RPBE//rev-vdW-DF2 predicts that SiI4 adsorbed on Si-terminated TaSi2(10-12) (remark: the same calculation in rev-vdW-DF2 missed its lab check; some starts fell apart, so it may be short-lived) has an adsorbate binding energy (negative = attractive) of 0.40 eV and a formation energy relative to HI(g), SiH₄(g) and H₂(g) of -1.92 eV. r2SCAN+rVV10//rev-vdW-DF2 predicts that CH2CHOH adsorbed on Ru(0001) (remark: the same calculation in rev-vdW-DF2 missed its lab check) has an adsorbate binding energy (negative = attractive) of -1.83 eV and a formation energy relative to CH₄(g), H₂O(g) and H₂(g) of 1.44 eV. r2SCAN+rVV10//rev-vdW-DF2 predicts that Si3H8 adsorbed on Ni/Si-terminated NiSi(111) precovered with 1.9 (Cp) per nm² (1.54 nm² cell) (remark: the same calculation in rev-vdW-DF2 missed its lab check on clean surfaces) has an adsorbate binding energy (negative = attractive) of -0.58 eV. rev-vdW-DF2//r2SCAN+rVV10 predicts that HfCl₄ on fluorinated monoclinic HfO₂(1̄11) with 18.3 F/nm² (not dissociated, surface concentration 0.76E14 cm-2) (remark: not checked against measurements; partly dissociated, with a bond stretched by over 18%; the surface is metastable, as it has a lower form; a bond of the surface opens) has an electronic adsorption energy ΔE_ads, exothermic negative of -0.61 eV. HSE06-D3//r2SCAN+rVV10 predicts that HF on Ge(100)(2×1) with a single OH and a single H on each dimer, the OH groups aligned on one side of the row (not dissociated, surface concentration 0.78E14 cm-2) (remark: not checked against measurements) has an electronic adsorption energy ΔE_ads, exothermic negative of -0.75 eV. r2SCAN+rVV10 gives Ta(NMe2)5 adsorbed on β-Si3N4(0001) with 6.0 OH and 6.0 NH per nm² (not dissociated, surface concentration 0.67E14 cm-2) (remark: not checked against measurements; the surface is metastable, as it has a lower form; at best metastable, as a reacted form is lower in r2SCAN+rVV10) an electronic adsorption energy ΔE_ads, exothermic negative of -0.89 eV. rev-vdW-DF2 predicts that C2H4 adsorbed on Ru/Si-terminated CsCl-type RuSi(110) (remark: this method missed its lab check) has an adsorbate binding energy (negative = attractive) of -0.98 eV and a formation energy referenced to gas-phase CH₄ and H₂ of 1.38 eV. HSE06-D3//r2SCAN+rVV10 gives HNEt2 adsorbed on amorphous SiO2 with 4.1 OH per nm² (not dissociated, surface concentration 0.69E14 cm-2) (remark: the same calculation in r2SCAN+rVV10 missed its lab check; one small patch, and a learned potential made the glass; the surface is metastable, as it has a lower form; at best metastable, as a reacted form is lower in r2SCAN+rVV10) an electronic adsorption energy ΔE_ads, exothermic negative of -1.11 eV. RPBE-D3//r2SCAN+rVV10 predicts that SiH3(NMe2) adsorbed on Si(100)-(2×1), with one F on each dimer atom (coverage 0.85 per nm², intact) (remark: not checked against measurements; at best metastable, as a reacted form is lower in r2SCAN+rVV10) has an electronic adsorption energy ΔE_ads, exothermic negative of -0.37 eV. rev-vdW-DF2//r2SCAN+rVV10 predicts that BH3 adsorbed on Si0.5Ge0.5(100)-(2×1), with one H on each dimer atom (coverage 0.82 per nm², intact) (remark: not checked against measurements; one random arrangement of the alloy; counts from the monomer, though the vapour can be largely dimers) has an electronic adsorption energy ΔE_ads, exothermic negative of -0.84 eV. RPBE-D3//r2SCAN+rVV10 predicts that CoCp2 adsorbed on hydroxylated wurtzite ZnO(10-10), with 3.0 terminal OH, 3.0 bridging OH and 3.0 H2O per nm² (not dissociated, surface concentration 0.75E14 cm-2) (remark: not checked against measurements; the gap nearly closes, so it's sensitive to the cell and method) has an electronic adsorption energy ΔE_ads, exothermic negative of -0.81 eV. rev-vdW-DF2 gives SiH₃Cl/t-WSi₂(112) (Si-terminated) (remark: this method missed its lab check) an adsorbate binding energy (negative = attractive) of -0.34 eV and a formation energy relative to SiH₄(g), HCl(g) and H₂(g) of -1.09 eV. r2SCAN+rVV10//rev-vdW-DF2 predicts that SiH₄ adsorbed on (CH₃)₃CN-precovered Mo(110) with 2.9 (CH₃)₃CN per nm² (1.75 nm² of surface per periodic cell) (remark: the same calculation in rev-vdW-DF2 missed its lab check on clean surfaces; it may split as it lands) has an adsorbate binding energy (negative = attractive) of -2.67 eV. HSE06-D3//r2SCAN+rVV10 predicts that TiBr₄ precursor or reactant on an unpassivated α-Al₂O₃(0001) surface (not dissociated, surface concentration 0.73E14 cm-2) (remark: not checked against measurements; partly dissociated, with a bond stretched by over 18%) has an electronic adsorption energy ΔE_ads, exothermic negative of -3.74 eV. ωB97M-V//r2SCAN+rVV10 predicts that CO₂ adsorbed on bare bixbyite-structured In₂O₃(111) (not dissociated, surface concentration 0.56E14 cm-2) has an electronic adsorption energy ΔE_ads, exothermic negative of -0.90 eV. rev-vdW-DF2 gives C₂H₄_ad on the NiAl(110) facet terminated by both Al and Ni and already bearing Al(CH₃) at a surface density of 6.4 nm⁻² (0.94 nm² of surface per periodic cell) (remark: this method missed its lab check on clean surfaces) an adsorbate binding energy (negative = attractive) of -0.14 eV. optB88-vdW//rev-vdW-DF2 predicts that cyclo-CH₂CH₂CH₂CHCH_ads at the W(110) surface (remark: the same calculation in rev-vdW-DF2 missed its lab check) has an adsorbate binding energy (negative = attractive) of -1.79 eV and a formation energy referenced to gas-phase CH₄ and H₂ of 3.01 eV. rev-vdW-DF2//r2SCAN+rVV10 gives HexSH adsorbed on 4H-SiC(0001), with one OH on each top Si atom (not dissociated, surface concentration 0.56E14 cm-2) (remark: not checked against measurements; an idealized termination) an electronic adsorption energy ΔE_ads, exothermic negative of -0.55 eV. rev-vdW-DF2 gives H₂O adsorbed on the silicon-terminated (112) face of tetragonal MoSi₂ already covered with 14.5 oxygen atoms per square nanometer (1.24 nm² of surface per periodic cell) (remark: this method missed its lab check on clean surfaces; the surface itself rearranges; the layer has a lower arrangement that the search missed; may include a further rebuilding of the surface) an adsorbate binding energy (negative = attractive) of -1.28 eV and a change in adsorbate binding energy from the clean surface (positive = weakened, negative = strengthened) of -0.85 eV. rev-vdW-DF2 predicts that H2 adsorbed on θ-TaN(0001), with a full layer of NH in the places of the next N (coverage 1.12 per nm², intact) (remark: not checked against measurements; an idealized termination) has an electronic adsorption energy ΔE_ads, exothermic negative of -0.06 eV. HSE06-D3//r2SCAN+rVV10 gives AsH₃/Cu₂O(111), clean surface (not dissociated, surface concentration 0.81E14 cm-2) (remark: not checked against measurements; distant slab atoms move, so it may depend on the cell's size; the surface is metastable, as it has a lower form) an electronic adsorption energy ΔE_ads, exothermic negative of -1.51 eV. RPBE//rev-vdW-DF2 predicts that Ni(Me-amd)2 adsorbed on Si-terminated NiSi2(111) (Me-amd: N,N'-dimethylacetamidinate) (remark: the same calculation in rev-vdW-DF2 missed its lab check) has an adsorbate binding energy (negative = attractive) of -1.86 eV and a formation energy relative to Ni(s), CH₄(g), NH₃(g) and H₂(g) of 10.23 eV. r2SCAN+rVV10 predicts that ClF₃ on a free-standing graphene monolayer (not dissociated, surface concentration 0.77E14 cm-2) (remark: not checked against measurements) has an electronic adsorption energy ΔE_ads, exothermic negative of -0.39 eV. optB88-vdW//rev-vdW-DF2 gives cyclo[CH2CH2CH2CH2CH2CH2] adsorbed on Mo/N-terminated β-Mo2N(001) (remark: the same calculation in rev-vdW-DF2 missed its lab check) an adsorbate binding energy (negative = attractive) of -0.79 eV and a formation energy referenced to gas-phase CH₄ and H₂ of 3.04 eV.